{"compound": "MgNiO3", "space_group": "R-3", "system": "(0001) surface, 18.0 Å thick", "method": "DFT-PBEsol", "electron affinity (EA) [eV]": 6.44}
{"compound": "In5GaP6", "space_group": "C2", "system": "(100) surface, 18.5 Å thick", "method": "DFT-PBEsol", "electron affinity (EA) [eV]": 4.15}
{"compound": "Be4CdTe5", "space_group": "I-4m2", "system": "(100) surface, 6.1 Å film", "method": "DFT-r2SCAN", "electron affinity (EA) [eV]": 4.02}
{"compound": "ScSbSe3", "space_group": "P21/m", "system": "isolated sheet, 1 ML", "method": "vdW-DF-C09", "electron affinity (EA) [eV]": 4.66}
{"compound": "SbBO3", "system": "Sb-site Ti in a sheet, substitution level 1/6", "method": "DFT-r2SCAN", "remark": "doubtful", "electron affinity (EA) [eV]": 2.62}
{"compound": "ZnInNO", "space_group": "Pca21", "system": "(100) surface, 5.9 Å thick", "method": "HISS", "electron affinity (EA) [eV]": 3.71}
{"compound": "CsPdBr3", "space_group": "C2/c", "system": "(110) surface, 6.3 Å thick", "method": "DFT-HSE06", "electron affinity (EA) [eV]": 3.56}
{"compound": "AgPbSeF", "space_group": "P4/nmm", "system": "(100) surface, 12.3 Å film", "method": "DFT-HSE06", "electron affinity (EA) [eV]": 3.13}
{"compound": "BaSrZnP2", "space_group": "Cmc21", "system": "(010) surface, 8.3 Å thick", "method": "DFT-PBEsol", "electron affinity (EA) [eV]": 1.70}
{"compound": "MgZn3SSe3", "space_group": "Cm", "system": "(010) surface, 4.0 Å thick", "method": "DFT-HSE06", "electron affinity (EA) [eV]": 2.90}
{"compound": "ordered Si0.5Sn0.5", "space_group": "Pnnm", "system": "(110) surface, film thickness: 9.8 Å, termination: H", "method": "DFT-HSE06", "electron affinity (EA) [eV]": 3.49}
{"compound": "In2GaAs3", "space_group": "C2221", "system": "(110) surface, 11.3 Å film", "method": "DFT-r2SCAN", "electron affinity (EA) [eV]": 3.83}
{"compound": "ordered Mg0.5Hg0.5S", "space_group": "Cm", "system": "(010) surface, 6.2 Å thick", "method": "DFT-r2SCAN", "electron affinity (EA) [eV]": 3.92}
{"compound": "ordered Cd0.75Hg0.25Se", "space_group": "Pmc21", "system": "(010) surface, 14.9 Å thick", "method": "DFT-r2SCAN", "electron affinity (EA) [eV]": 4.76}
{"compound": "RbLiCl2", "space_group": "Cmcm", "system": "(100) surface, 6.1 Å film", "method": "HSEsol", "electron affinity (EA) [eV]": 1.38}
{"compound": "LaHfSbO6", "space_group": "P312", "system": "(11-20) surface, 10.8 Å thick", "method": "DFT-HSE06", "electron affinity (EA) [eV]": 3.37}